Calculated properties

HSE06 predicts that Mg3Hg2Te5 (R3m) (at 2 GPa) has a change in volume of -4.598 %. GGA-PBEsol predicts that InGa4Sb2P3 (Cm) has a calculated band gap of 0.32 eV.